First-principles data

amorphous InGaZnO4 of low density (5.24 g/cm³), O atom (neighbours Zn at 1.83 Å (which has 4 O), Zn at 1.95 Å (4 O), In at 2.13 Å (5 O); 2.4 Å from the defect) at interstitial H (charge -1; as H on metal; nearest metals In at 1.8 Å, In at 1.9 Å, Zn at 2.8 Å, Zn at 3.0 Å and Zn at 3.3 Å) by HSE06 ΔSCF on r2SCAN geometries (remark: not checked against measurements; a learned potential made the glass; usually not the lowest form at this charge; includes a lasting rearrangement of the glass; without the cell's charged background, about 0.2 eV higher per unit of positive charge) => O 1s core-level binding energy shift relative to the O average in the defect-free film -1.18 eV
OH-terminated amorphous SiO2 (4.1 OH nm⁻²), O atom (in C6H15O3Si; bonded to C and Si; one of 2 alike) of the adsorbed product of the step O-H* + Si(OEt)4 → O-Si(OEt)3* + EtOH, adsorbate coverage of 0.69 per nm² by PBEsol ΔSCF on r2SCAN+rVV10 geometries (remark: not checked against measurements; one small patch, and a learned potential made the glass; the surface is metastable, as it has a lower form; the product may have lower forms) => ΔBE(O 1s) vs. O bonded to C and Si in TEOS(g) 0.14 eV